First-principles data

Compound, Space group, Case, Method, Remark, Formation enthalpy [eV]
Hf2S3, R-3, "neutral point defect V_Hf (site 1 of 3), 30-atom simulation cell, S-rich chemical potentials", r²SCAN, -, -3.37
Ca4Pt3, R-3m, "neutral point defect Pt_i, 28-atom simulation cell, Pt-rich chemical potentials", HSE, doubtful: it includes the strain energy of another functional's geometry, -1.11
ordered Hf0.5Ti0.5N, R-3m, "neutral point defect V_Hf, 28-atom cell, chemical potentials of the pure elements", HSE, doubtful: it includes the strain energy of another functional's geometry, 1.55
Na2O2Zn, P21/c, "neutral point defect O_i, 40-atom cell, chemical potentials of the pure elements", r²SCAN+rVV10, -, 0.42